First-principles data

Calculations on a Cd-on-Sn substitution (Cd_{Sn}) in rutile SnO2 (P42/mnm) (in its lowest form at each charge) with HSE06 (remark: the supercell may bias an open shell's anisotropy; not checked against measurements) yield a (-1/-2) charge transition level above the VBM at -1.5% hydrostatic volume change of 1.415 eV, a (-1/-2) charge transition level above the VBM at +1.5% hydrostatic volume change of 1.263 eV, a CTL (-1/-2) referenced to the valence band edge, -2% in-plane biaxial strain on (001) of 1.557 eV, a CTL (-1/-2) referenced to the valence band edge, +2% in-plane biaxial strain on (001) of 1.296 eV, an ε(-1/-2) − E_VBM under [100] uniaxial stress at -1% strain of 1.345 eV and an ε(-1/-2) − E_VBM under [100] uniaxial stress at +1% strain of 1.319 eV. Calculations on an Os-on-Ge substitution (Os_{Ge}) in rutile GeO2 (P42/mnm) (in its lowest form at each charge) with HSE06 (remark: the spin is unsure; the supercell may bias an open shell's anisotropy; not checked against measurements) yield a (+1/0) charge transition level above the VBM at -1.5% hydrostatic volume change of 1.682 eV, a (+1/0) charge transition level above the VBM at +1.5% hydrostatic volume change of 1.692 eV, a CTL (+1/0) referenced to the valence band edge, -2% in-plane biaxial strain on (001) of 1.633 eV, a CTL (+1/0) referenced to the valence band edge, +2% in-plane biaxial strain on (001) of 1.786 eV, an ε(+1/0) − E_VBM under [100] uniaxial stress at -1% strain of 1.683 eV and an ε(+1/0) − E_VBM under [100] uniaxial stress at +1% strain of 1.704 eV. With HSE06, we obtain for a Sr-on-Hf substitution paired with a Sr-on-Hf substitution (Sr_{Hf}–Sr_{Hf}) in HfO2 (Pca21) (in its lowest form at each charge) (remark: the supercell may bias an open shell's anisotropy; not checked against measurements) a (0/-1) charge transition level above the VBM at -1.5% hydrostatic volume change of 0.938 eV, a (0/-1) charge transition level above the VBM at +1.5% hydrostatic volume change of 0.920 eV, a CTL (0/-1) referenced to the valence band edge, -2% in-plane biaxial strain on (001) of 0.925 eV, a CTL (0/-1) referenced to the valence band edge, +2% in-plane biaxial strain on (001) of 0.932 eV, an ε(0/-1) − E_VBM under [100] uniaxial stress at -1% strain of 0.930 eV and an ε(0/-1) − E_VBM under [100] uniaxial stress at +1% strain of 0.921 eV. With HSE06, we obtain for Ca on Al's site next to Ca on Al's site in wurtzite AlN (P63mc) (in its lowest form at each charge) (remark: not checked against measurements) a (0/-1) charge transition level above the VBM at -1.5% hydrostatic volume change of 1.002 eV, a (0/-1) charge transition level above the VBM at +1.5% hydrostatic volume change of 0.972 eV, a CTL (0/-1) referenced to the valence band edge, -2% in-plane biaxial strain on (001) of 1.212 eV, a CTL (0/-1) referenced to the valence band edge, +2% in-plane biaxial strain on (001) of 0.730 eV, a Fermi level above E_V at which the stable charge state changes between 0 and -1, for the lowest-energy defect orientation at -1% strain under uniaxial stress along [100] of 1.040 eV and a Fermi level above E_V at which the stable charge state changes between 0 and -1, for the lowest-energy defect orientation at +1% strain under uniaxial stress along [100] of 0.941 eV. With HSE06, we obtain for a Ca-on-Y substitution paired with a Si-on-Y substitution (Ca_{Y}–Si_{Y}) in C-type Y2O3 (in its lowest form at each charge) (remark: the pair may not be bound; its two charges lie on unlike sites or axes; not checked against measurements) a (0/-2) charge transition level above the VBM at -1.5% hydrostatic volume change of 5.106 eV, a (0/-2) charge transition level above the VBM at +1.5% hydrostatic volume change of 4.915 eV, a (0/-2) transition level above the valence band maximum under -2% biaxial (001) in-plane strain, for the lowest-energy orientation of 5.141 eV, a (0/-2) transition level above the valence band maximum under +2% biaxial (001) in-plane strain, for the lowest-energy orientation of 4.866 eV, a Fermi level above E_V at which the stable charge state changes between 0 and -2, for the lowest-energy defect orientation at -1% strain under uniaxial stress along [110] of 5.000 eV and a Fermi level above E_V at which the stable charge state changes between 0 and -2, for the lowest-energy defect orientation at +1% strain under uniaxial stress along [110] of 4.958 eV. Calculations on an Al-on-Mg substitution paired with a N-on-O substitution (Al_{Mg}–N_{O}) in MgO (in its lowest form at each charge) with HSE06 (remark: the pair may not be bound; the supercell may bias an open shell's anisotropy; not checked against measurements) yield a (+2/+1) charge transition level above the VBM at -1.5% hydrostatic volume change of 0.490 eV, a (+2/+1) charge transition level above the VBM at +1.5% hydrostatic volume change of 0.594 eV, a (+2/+1) transition level above the valence band maximum under -2% biaxial (001) in-plane strain, for the lowest-energy orientation of 0.413 eV, a (+2/+1) transition level above the valence band maximum under +2% biaxial (001) in-plane strain, for the lowest-energy orientation of 0.644 eV, a Fermi level above E_V at which the stable charge state changes between +2 and +1, for the lowest-energy defect orientation at -1% strain under uniaxial stress along [110] of 0.473 eV and a Fermi level above E_V at which the stable charge state changes between +2 and +1, for the lowest-energy defect orientation at +1% strain under uniaxial stress along [110] of 0.496 eV. With HSE06, we obtain for a Mo-on-Ga substitution (Mo_{Ga}) in GaAs (in its lowest form at each charge) (remark: the spin is unsure) a (0/-1) charge transition level above the VBM at -1.5% hydrostatic volume change of 1.238 eV, a (0/-1) transition level above the valence band maximum under -2% biaxial (001) in-plane strain, for the lowest-energy orientation of 1.186 eV and a Fermi level above E_V at which the stable charge state changes between 0 and -1, for the lowest-energy defect orientation at -1% strain under uniaxial stress along [110] of 1.188 eV. Calculations on a Fe-on-Ga substitution paired with interstitial N (Fe_{Ga}–N_{i}) in GaN (in its lowest form at each charge) with HSE06 (remark: not checked against measurements) yield a (0/-1) charge transition level above the VBM at -1.5% hydrostatic volume change of 2.561 eV, a (0/-1) charge transition level above the VBM at +1.5% hydrostatic volume change of 2.574 eV, a CTL (0/-1) referenced to the valence band edge, -2% in-plane biaxial strain on (001) of 2.770 eV, a CTL (0/-1) referenced to the valence band edge, +2% in-plane biaxial strain on (001) of 2.252 eV, a Fermi level above E_V at which the stable charge state changes between 0 and -1, for the lowest-energy defect orientation at -1% strain under uniaxial stress along [100] of 2.579 eV and a Fermi level above E_V at which the stable charge state changes between 0 and -1, for the lowest-energy defect orientation at +1% strain under uniaxial stress along [100] of 2.481 eV. Calculations on a La-on-Ca substitution paired with a La-on-Ca substitution (La_{Ca}–La_{Ca}) in α-CaF2 (in its lowest form at each charge) with HSE06 (remark: the pair may not be bound; the supercell may bias an open shell's anisotropy; not checked against measurements) yield a (+2/+1) charge transition level above the VBM at -1.5% hydrostatic volume change of 7.638 eV, a (+2/+1) charge transition level above the VBM at +1.5% hydrostatic volume change of 7.670 eV, a (+2/+1) transition level above the valence band maximum under -2% biaxial (001) in-plane strain, for the lowest-energy orientation of 7.497 eV, a (+2/+1) transition level above the valence band maximum under +2% biaxial (001) in-plane strain, for the lowest-energy orientation of 7.551 eV, a Fermi level above E_V at which the stable charge state changes between +2 and +1, for the lowest-energy defect orientation at -1% strain under uniaxial stress along [110] of 7.621 eV and a Fermi level above E_V at which the stable charge state changes between +2 and +1, for the lowest-energy defect orientation at +1% strain under uniaxial stress along [110] of 7.638 eV.